Computed values

Calculations on Sc2NiIrGa4 [Amm2] with r2SCAN meta-GGA yield a Ni-site V_zz of 2.57 ×10²¹ V/m², a η of the EFG at Ni of 0.25, an absolute value of the nuclear quadrupole coupling constant of nickel of 10.1 MHz and a position of the highest-frequency peak in the nickel NQR spectrum of 5.08 MHz.
With r²SCAN shifted to the HSE06 gap, we obtain for Hg2Te2O7 [C2/c] a long-wavelength limit of the optical refractive index n_∞ of 2.21, an electronic part of the relative permittivity (ε_el) of 4.87, a refractive index at a wavelength of 589 nm of 2.30, a birefringence Δn at long wavelengths of 0.126, a Δn at 589 nm of 0.140 and an Abbe number of 16.